First-principles data

According to HSE06, as a correction to r2SCAN+rVV10, the monoclinic CdZn₃(SeH)Se₃Cl(001) surface [P2₁/m] (remark: about 1.1 eV less on a face of like energy) has an IP (HSE06, most stable facet) of 7.19 eV and an EA (HSE06) of 4.58 eV.
According to HSE06, as a correction to r2SCAN+rVV10, the (0001) surface of Mg4W3Mo2N10H2 [P63/mmc] has an IP (HSE06, most stable facet) of 1.53 eV and an EA (HSE06) of 0.64 eV.
At the HSE06, as a correction to r2SCAN level, the hexagonal K₃DyMgHfO₆(0001) surface [P6₃22] (remark: 4f levels left out) shows an IP (HSE06, most stable facet) of 1.84 eV and an EA (HSE06) of -3.85 eV.
According to HSE06, as a correction to r2SCAN, the tetragonal Li₂BaO₂(001) surface [P4/mbm] (remark: the crystal distorts in a learned potential) has an IP (HSE06, most stable facet) of 3.13 eV and an EA (HSE06) of -0.69 eV.
According to HSE06, as a correction to r2SCAN+rVV10, the (001) surface of In2P2Se3S5 [Cm] has an IP (HSE06, most stable facet) of 6.48 eV and an EA (HSE06) of 4.38 eV.
At the HSE06, as a correction to r2SCAN+rVV10 level, the monoclinic Ge₃Se₅F₂(001) surface [P2₁] shows an IP (HSE06, most stable facet) of 7.63 eV and an EA (HSE06) of 5.34 eV.
According to HSE06, with the vacuum from r2SCAN, the (001) surface of Ba2SrTi2O7 [I4/mmm] has an IP (HSE06, most stable facet) of 3.95 eV and an EA (HSE06) of 0.50 eV.
At the HSE06, as a correction to r2SCAN+rVV10 level, the (001) surface of HgZnGeS4 [I-4] (remark: about 1.3 eV more on a face of like energy) shows an IP (HSE06, most stable facet) of 6.59 eV and an EA (HSE06) of 4.00 eV.
According to HSE06, as a correction to r2SCAN+rVV10, the orthorhombic RbKBa₄SbAsO₂(121) surface [Pmma] (remark: about 0.8 eV more on a face of like energy) has an IP (HSE06, most stable facet) of 1.81 eV and an EA (HSE06) of 0.84 eV.
At the HSE06, as a correction to r2SCAN level, the monoclinic CsLaTh₂O₆(001) surface [C2/m] shows an IP (HSE06, most stable facet) of 2.56 eV and an EA (HSE06) of -1.68 eV.
According to HSE06, as a correction to r2SCAN+rVV10, the (001) surface of AgIn3P2Se2 [P-4m2] has an IP (HSE06, most stable facet) of 5.50 eV and an EA (HSE06) of 4.43 eV.
According to HSE06, as a correction to r2SCAN+rVV10, the tetragonal LiCd₂AlTe₄(110) surface [I4̄2m] (remark: about 0.4 eV less on a face of like energy) has an IP (HSE06, most stable facet) of 6.05 eV and an EA (HSE06) of 3.58 eV.
At the HSE06, as a correction to r2SCAN+rVV10 level, the orthorhombic InNHCl(010) surface [Pmn2₁] shows an IP (HSE06, most stable facet) of 7.47 eV and an EA (HSE06) of 4.34 eV.
At the HSE06, as a correction to r2SCAN level, the rhombohedral Cs₄Rb₁₀Si₄Te₃F₂₄(0001) surface [R3̄m] (remark: about 0.4 eV more on a face of like energy) shows an IP (HSE06, most stable facet) of 3.10 eV and an EA (HSE06) of 0.15 eV.
At the HSE06, as a correction to r2SCAN+rVV10 level, the (10-10) surface of wurtzite CdS [P63mc] shows an IP (HSE06, most stable facet) of 6.72 eV and an EA (HSE06) of 4.49 eV. Measurements on CdS (P63mc) find an ionisation energy of 7.21 eV and an electron affinity of 4.5 eV (approximate value).
At the HSE06, as a correction to r2SCAN+rVV10 level, the (001) surface of K2SeS4 [P-1] shows an IP (HSE06, most stable facet) of 5.17 eV and an EA (HSE06) of 3.14 eV.